A neutral Ga vacancy in ZrIn2Ga (P4/mmm) (32-atom cell, from the pure elements) was studied in MACE-MPA-0 (machine-learned potential), where its E_f equals 0.76 eV.
The (001) surface of K2IrBr6 (C2/m) (17.8 Å film) was studied in DFT-PBEsol, where its magnetization M equals 0.10 μ_B/atom.
Ag8In2Sn (C2/m) was studied in DFT-r2SCAN, where its mean density of states in a window of roughly ±0.4 eV centred on E_F equals 0.269 states/eV per atom.
Y2Sb (P4/nmm) was studied in DFT (LDA), where its mean density of states in a window of roughly ±0.2 eV centred on E_F equals 0.798 states/eV per atom.